CrRh4Pt (space group Pmmm); r2SCAN; relative change in magnetic moment per unit volumetric strain, (dM/M)/(dV/V) 1.66; hydrostatic bulk modulus 247 GPa
chromium cobalt boride Cr2CoB2 (space group P4/mbm); r2SCAN; relative change in magnetic moment per unit volumetric strain, (dM/M)/(dV/V) 1.37; hydrostatic bulk modulus 252 GPa
Zr2Co2Cu (space group Immm); r2SCAN; relative change in magnetic moment per unit volumetric strain, (dM/M)/(dV/V) 3.34; hydrostatic bulk modulus 145 GPa
Nb-Ni-Zn compound NbNi6Zn (space group P4/mmm); r2SCAN; relative change in magnetic moment per unit volumetric strain, (dM/M)/(dV/V) 1.45; hydrostatic bulk modulus 212 GPa